DFT results

When ordered In0.5Sc0.5N in P3m1, No. 156 is calculated with PET-MAD-S 1.6 (machine-learned potential), the cell volume per atom is 15 Å³/atom. When ordered Mg0.5Zn0.5H2O2 in P2/m, No. 10 is calculated with PBE+D4, the formation enthalpy is -1.5 eV per atom.